Computed values

When GeSi7C2 in Cm is calculated with LAK (remark: doubtful: it includes the strain energy of another functional's geometry), the formation energy is 0.27 eV/atom. We ran r²SCAN+rVV10 on C6Cl4S4 in P21/c and found that its volume is 19.6 Å³/atom. We ran rev-vdW-DF2 on InAlCl6 in C2 (remark: without LO-TO splitting) and found that its highest zone-center phonon is 365 cm-1. We ran PET-MAD-S 1.6 (machine-learned potential) on WTi2 in #2 and found that its formation energy is 0.00 eV/atom. When VReFe4 in F-43m is calculated with DFT-PBEsol, the magnetic moment is 0.57 μB/atom. When BaSrGa6AlIn in Imm2 (+1% biaxial strain in the (010) plane) is calculated with DFT-PBEsol, the mean in-plane stress, positive in tension is 0.846 GPa. When KIn2TiCl6 in R3 is calculated with PBEsol+DMFT, the calculated band gap is 0.88 eV. When CsAg2TlSe2 in #164 is calculated with DFT-HSE06, the calculated smallest direct gap is 0.995 eV and the hole mass (harmonic mean over directions) is 0.575 m_e.